Simulation summary

formula & system & functional & remark & result \\
\hline
reaction Ni(CH2CHCH2)(Cp)* → Ni(cyclo[CCHCHCHCH])(CH2CHCH2)* + H* on Al/Ni-terminated NiAl(110) precovered with 2.1 CH2CHCH2 per nm² & in-plane cell area 0.94 nm² & harmonic transition-state theory on rev-vdW-DF2 & this method missed its lab check on clean surfaces' barriers; may be too fast, as any rise to the separated fragments isn't counted & 200 °C forward rate constant, log10(k/s⁻¹) 1.7; 300 °C forward rate constant, log10(k/s⁻¹) 3.7; 400 °C forward rate constant, log10(k/s⁻¹) 5.0; log₁₀ of the reaction probability per gas-surface collision at 300 °C, without blocking by the layer -7.8 \\
decomposition of surface-bound CH3NHCH to surface-bound CH3NHC and hydrogen adatom on Ru(10-11) & - & harmonic transition-state theory on rev-vdW-DF2 & this method missed its lab check on barriers & 200 °C forward rate constant, log10(k/s⁻¹) 10.8; 300 °C forward rate constant, log10(k/s⁻¹) 11.3; 400 °C forward rate constant, log10(k/s⁻¹) 11.7; log10 of the reverse rate coefficient in s⁻¹ per surface site at 300 °C, for unit coverages of the reacting species 4.1 \\
reaction RhCl(CO)2* → RhCl(CO)* + CO* on Si-terminated MnP-type RhSi(011) (axes b < a < c) & - & harmonic transition-state theory on optB88-vdW//rev-vdW-DF2 & the same calculation in rev-vdW-DF2 missed its lab check on barriers; it probably has a faster way to split; DFT didn't follow the whole path & 200 °C forward rate constant, log10(k/s⁻¹) 9.1; 300 °C forward rate constant, log10(k/s⁻¹) 9.8; 400 °C forward rate constant, log10(k/s⁻¹) 10.4; log10 of the reverse rate coefficient in s⁻¹ per surface site at 300 °C, for unit coverages of the reacting species 9.9; log10 of the probability of reaction per surface impingement from the gas at 300 °C 0.0 \\
surface reaction cyclo[CH(SiCl)CHCHCHCH](ads) → cyclo[CH(Si)CHCHCHCH](ads) + Cl(ads) on tetragonal MoSi2(112) (Si termination) & - & harmonic transition-state theory on optB88-vdW//rev-vdW-DF2 & the same calculation in rev-vdW-DF2 missed its lab check on barriers; the surface itself rearranges & 200 °C forward rate constant, log10(k/s⁻¹) 7.5; 300 °C forward rate constant, log10(k/s⁻¹) 8.6; 400 °C forward rate constant, log10(k/s⁻¹) 9.3; log10 of the reverse rate coefficient in s⁻¹ per surface site at 300 °C, for unit coverages of the reacting species 7.3 \\
scission of SiCl4* into SiCl3* and Cl* on the (011) face of IrSi terminated by Si (axes b < a < c) & - & harmonic transition-state theory on rev-vdW-DF2 & this method missed its lab check on barriers & 200 °C forward rate constant, log10(k/s⁻¹) 4.2; 300 °C forward rate constant, log10(k/s⁻¹) 5.7; 400 °C forward rate constant, log10(k/s⁻¹) 6.7; log10 of the reverse rate coefficient in s⁻¹ per surface site at 300 °C, for unit coverages of the reacting species -9.1; log10 of the probability of reaction per surface impingement from the gas at 300 °C -6.6 \\
elementary step AlH(CH3)2Cl* → AlH(CH3)Cl* + CH3* on Al-terminated γ-phase TiAl(110) & - & harmonic transition-state theory on r2SCAN+rVV10//rev-vdW-DF2 & the same calculation in rev-vdW-DF2 missed its lab check on barriers; a bond is so stretched that an adsorbate may be little more than its pieces; a lower path, on which other bonds change too, may exist; the slab's lower magnetic state isn't used; further bonds break past the saddle & 200 °C forward rate constant, log10(k/s⁻¹) 8.4; 300 °C forward rate constant, log10(k/s⁻¹) 9.2; 400 °C forward rate constant, log10(k/s⁻¹) 9.7 \\
the reaction Al(CH3CH(CH2)CH3)(N(CH3)2)* → Al(N(CH3)2)* + CH3CH(CH2)CH3* on Al-terminated Al3Ti(110) & - & harmonic transition-state theory on RPBE//rev-vdW-DF2 & - & 200 °C forward rate constant, log10(k/s⁻¹) 2.2; 300 °C forward rate constant, log10(k/s⁻¹) 4.0; 400 °C forward rate constant, log10(k/s⁻¹) 5.2 \\
Al(CH3)I2* → Al(CH3)I* + I* on the Al-terminated θ-CuAl2(001) surface & - & harmonic transition-state theory on RPBE//rev-vdW-DF2 & - & 200 °C forward rate constant, log10(k/s⁻¹) 10.5; 300 °C forward rate constant, log10(k/s⁻¹) 10.9; 400 °C forward rate constant, log10(k/s⁻¹) 11.2; log10 of the reverse rate coefficient in s⁻¹ per surface site at 300 °C, for unit coverages of the reacting species 11.2; log10 of the probability of reaction per surface impingement from the gas at 300 °C 0.0 \\
MoCl2* → MoCl* + Cl* on Mo(110) precovered with 6.2 I/nm² & in-plane cell area 1.12 nm² & harmonic transition-state theory on r2SCAN+rVV10//rev-vdW-DF2 & the same calculation in rev-vdW-DF2 missed its lab check on clean surfaces' barriers & 200 °C forward rate constant, log10(k/s⁻¹) 8.5; 300 °C forward rate constant, log10(k/s⁻¹) 9.2; 400 °C forward rate constant, log10(k/s⁻¹) 9.7; log10 of the reverse rate coefficient in s⁻¹ per surface site at 300 °C, for unit coverages of the reacting species 4.2 \\
the reaction AlCpI* → AlI* + (Cp)* on Al/Ir-terminated IrAl(110) & - & harmonic transition-state theory on optB88-vdW//rev-vdW-DF2 & the same calculation in rev-vdW-DF2 missed its lab check on barriers; DFT didn't follow the whole path & 200 °C forward rate constant, log10(k/s⁻¹) 5.8; 300 °C forward rate constant, log10(k/s⁻¹) 7.3; 400 °C forward rate constant, log10(k/s⁻¹) 8.4; log10 of the reverse rate coefficient in s⁻¹ per surface site at 300 °C, for unit coverages of the reacting species 7.8 \\
decomposition of Si2H6* into SiH3SiH2* and H* over Si/Ti-terminated TiSi2(131) in the C54 phase (lattice constants ordered a < b < c) & - & harmonic transition-state theory on RPBE//rev-vdW-DF2 & - & 200 °C forward rate constant, log10(k/s⁻¹) 13.0; 300 °C forward rate constant, log10(k/s⁻¹) 13.1; 400 °C forward rate constant, log10(k/s⁻¹) 13.0; log10 of the probability of reaction per surface impingement from the gas at 300 °C 0.0 \\
dissociation of adsorbed CCN to adsorbed CN and C on the Si termination of PtSi(011) (cell with b < a < c) & - & harmonic transition-state theory on optB88-vdW//rev-vdW-DF2 & the same calculation in rev-vdW-DF2 missed its lab check on barriers; the surface itself rearranges & 200 °C forward rate constant, log10(k/s⁻¹) -9.7; 300 °C forward rate constant, log10(k/s⁻¹) -5.8; 400 °C forward rate constant, log10(k/s⁻¹) -3.0; log10 of the reverse rate coefficient in s⁻¹ per surface site at 300 °C, for unit coverages of the reacting species 1.6 \\
dissociation step *Al(CH2CHCH2)I2 → *AlI2 + *CH2CHCH2 on the (110) facet of CoAl terminated by both Al and Co & - & harmonic transition-state theory on r2SCAN+rVV10//rev-vdW-DF2 & the same calculation in rev-vdW-DF2 missed its lab check on barriers; an adsorbate has partly split; close to its periodic image, so may depend on the cell's size; only an estimate, as no saddle converged; the slab's lower magnetic state isn't used & 200 °C forward rate constant, log10(k/s⁻¹) 4.4; 300 °C forward rate constant, log10(k/s⁻¹) 6.0; 400 °C forward rate constant, log10(k/s⁻¹) 7.1 \\
decomposition of surface-bound IrI3 to surface-bound IrI2 and iodine adatom on Ir(111) & - & harmonic transition-state theory on rev-vdW-DF2 & this method missed its lab check on barriers & 200 °C forward rate constant, log10(k/s⁻¹) 10.1; 300 °C forward rate constant, log10(k/s⁻¹) 10.5; 400 °C forward rate constant, log10(k/s⁻¹) 10.8; log10 of the reverse rate coefficient in s⁻¹ per surface site at 300 °C, for unit coverages of the reacting species 10.1 \\
splitting of SiI3CH3* into CH3* and SiI3* on the Mo3Si(110) surface with silicon as the outermost layer & - & harmonic transition-state theory on r2SCAN+rVV10//rev-vdW-DF2 & the same calculation in rev-vdW-DF2 missed its lab check on barriers & 200 °C forward rate constant, log10(k/s⁻¹) -6.5; 300 °C forward rate constant, log10(k/s⁻¹) -3.1; 400 °C forward rate constant, log10(k/s⁻¹) -0.7; log10 of the reverse rate coefficient in s⁻¹ per surface site at 300 °C, for unit coverages of the reacting species -4.2; log10 of the probability of reaction per surface impingement from the gas at 300 °C -2.7 \\
the reaction Ta(NH)F2* + H* → Ta(NH)F* + HF* on N-terminated ε-TaN(10-11) & - & harmonic transition-state theory on r2SCAN+rVV10//rev-vdW-DF2 & the same calculation in rev-vdW-DF2 missed its lab check on barriers; freeing the products takes more than this barrier; only an estimate, as no saddle converged; a reactant or product has no intact minimum & log10 of the forward rate constant in site⁻¹ s⁻¹ at 200 °C and unit coverages -20.5; log10 of the forward rate constant in site⁻¹ s⁻¹ at 300 °C and unit coverages -14.4; log10 of the forward rate constant in site⁻¹ s⁻¹ at 400 °C and unit coverages -10.2 \\
AlH3F(a) → AlH3(a) + F(a) on the Al-terminated (100) face of RuAl & - & harmonic transition-state theory on rev-vdW-DF2 & this method missed its lab check on barriers & 200 °C forward rate constant, log10(k/s⁻¹) 4.5; 300 °C forward rate constant, log10(k/s⁻¹) 6.1; 400 °C forward rate constant, log10(k/s⁻¹) 7.2; log10 of the reverse rate coefficient in s⁻¹ per surface site at 300 °C, for unit coverages of the reacting species 9.6 \\
the reaction SiHCl* → SiCl* + H* on Si-terminated TaSi2(10-12) & - & harmonic transition-state theory on RPBE//rev-vdW-DF2 & - & 200 °C forward rate constant, log10(k/s⁻¹) 13.0; 300 °C forward rate constant, log10(k/s⁻¹) 13.1; 400 °C forward rate constant, log10(k/s⁻¹) 13.1; log10 of the reverse rate coefficient in s⁻¹ per surface site at 300 °C, for unit coverages of the reacting species 10.7 \\
dissociation step *Al(C2H5)Br2 → *AlBr2 + *C2H5 on the (111) facet of Al3Sc terminated by both Al and Sc & - & harmonic transition-state theory on r2SCAN+rVV10//rev-vdW-DF2 & the same calculation in rev-vdW-DF2 missed its lab check on barriers & 200 °C forward rate constant, log10(k/s⁻¹) 2.0; 300 °C forward rate constant, log10(k/s⁻¹) 3.7; 400 °C forward rate constant, log10(k/s⁻¹) 4.9; log10 of the reverse rate coefficient in s⁻¹ per surface site at 300 °C, for unit coverages of the reacting species 6.7; log10 of the probability of reaction per surface impingement from the gas at 300 °C 0.0 \\
decomposition of surface-bound CHF3 to surface-bound CF3 and hydrogen adatom on Rh(111) & - & harmonic transition-state theory on rev-vdW-DF2 & this method missed its lab check on barriers & 200 °C forward rate constant, log10(k/s⁻¹) 3.8; 300 °C forward rate constant, log10(k/s⁻¹) 5.2; 400 °C forward rate constant, log10(k/s⁻¹) 6.2; log10 of the reverse rate coefficient in s⁻¹ per surface site at 300 °C, for unit coverages of the reacting species 2.8; log10 of the probability of reaction per surface impingement from the gas at 300 °C -8.2 \\
loss of one Cl atom from adsorbed SiCl2 to the Co/Si-terminated CoSi(100) surface, leaving SiCl* and Cl* & - & harmonic transition-state theory on optB88-vdW//rev-vdW-DF2 & the same calculation in rev-vdW-DF2 missed its lab check on barriers; the saddle has no imaginary mode on a rigid slab & 200 °C forward rate constant, log10(k/s⁻¹) 10.2; 300 °C forward rate constant, log10(k/s⁻¹) 10.6; 400 °C forward rate constant, log10(k/s⁻¹) 10.9; log10 of the reverse rate coefficient in s⁻¹ per surface site at 300 °C, for unit coverages of the reacting species 9.9; log10 of the probability of reaction per surface impingement from the gas at 300 °C 0.0 \\
Al(N(CH3)2)2Cl* → Al(N(CH3)2)Cl* + N(CH3)2* on the Al/Rh-terminated RhAl(110) surface & - & harmonic transition-state theory on rev-vdW-DF2 & this method missed its lab check on barriers & 200 °C forward rate constant, log10(k/s⁻¹) 6.5; 300 °C forward rate constant, log10(k/s⁻¹) 7.7; 400 °C forward rate constant, log10(k/s⁻¹) 8.6; log10 of the reverse rate coefficient in s⁻¹ per surface site at 300 °C, for unit coverages of the reacting species 8.0; log10 of the probability of reaction per surface impingement from the gas at 300 °C 0.0 \\
SiH2I2(a) → SiHI2(a) + H(a) on the Si-terminated (111) face of CoSi2 & - & harmonic transition-state theory on r2SCAN+rVV10//rev-vdW-DF2 & the same calculation in rev-vdW-DF2 missed its lab check on barriers; the saddle is mainly another motion than the bond's breaking & 200 °C forward rate constant, log10(k/s⁻¹) 9.7; 300 °C forward rate constant, log10(k/s⁻¹) 10.2; 400 °C forward rate constant, log10(k/s⁻¹) 10.5; log10 of the reverse rate coefficient in s⁻¹ per surface site at 300 °C, for unit coverages of the reacting species -2.1; log10 of the probability of reaction per surface impingement from the gas at 300 °C -2.4 \\
SiCl2OC(CH3)(CHC(CH3)(O))* → SiClOC(CH3)(CHC(CH3)(O))* + Cl* on the Ru/Si-terminated (110) surface of CsCl-type RuSi & - & harmonic transition-state theory on optB88-vdW//rev-vdW-DF2 & the same calculation in rev-vdW-DF2 missed its lab check on barriers; the saddle has no imaginary mode on a rigid slab & 200 °C forward rate constant, log10(k/s⁻¹) 6.0; 300 °C forward rate constant, log10(k/s⁻¹) 7.3; 400 °C forward rate constant, log10(k/s⁻¹) 8.1; log10 of the reverse rate coefficient in s⁻¹ per surface site at 300 °C, for unit coverages of the reacting species 11.7 \\